Simulation summary

Within PBEsol molecular dynamics, one impact of a neutral 25 eV Kr atom on Cl-terminated Si0.5Ge0.5(100)-(2×1) (one Cl per dimer atom) (straight down the normal, aimed 0.53 Å off the Cl atom sitting 2.0 Å above the top and 1.22 Å off the Ge atom at the top, slab at 0 K) (remark: not checked against measurements; one trajectory, not a mean) is found to have a Kr kinetic energy after reflection of 1.53 eV and an E_f/Ei of the scattered Kr of 6.1 %.
One impact of a neutral 25 eV Kr atom on GaN(0001) with 75% of a monolayer of Cl, counted per top Ga atom (θi = 0°, b = 1.42 Å from Cl at +1.8 Å and 0.16 Å from Ga at −0.1 Å relative to the top, T_slab = 0 K) was studied in r2SCAN molecular dynamics (remark: not checked against measurements; one trajectory, not a mean), where its Kr kinetic energy after reflection equals 3.71 eV, its E_f/Ei of the scattered Kr equals 14.9 %, its exit angle of the scattered Kr from the surface normal equals 9 degrees and its θ_scat of reflected Kr (measured from the incident direction) equals 171 degrees.